{"formula": "ZnSiN2", "sg": "P3m1", "case": "neutral Si vacancy, 36-atom cell, from the pure elements", "xc": "PBE", "E_f [eV]": 3.65}
{"formula": "Hf2ZrNbO8", "sg": "Amm2, no. 38", "case": "neutral missing O atom (v_{O}) (site 5 of 6), 24-atom cell, from the pure elements", "xc": "MACE-MPA-0 (machine-learned potential)", "E_f [eV]": 6.01}
{"formula": "TiSn2Se6", "sg": "P-3m1", "case": "neutral Li interstitial, 36-atom cell, from the pure elements", "xc": "r2SCAN", "remark": "doubtful: it includes the strain energy of another functional's geometry", "E_f [eV]": -1.63}
{"formula": "Ge4Si", "sg": "C2/m, no. 12", "case": "neutral H at an interstitial site (H_{i}), 30-atom cell, Si-rich", "xc": "LDA", "E_f [eV]": 1.15}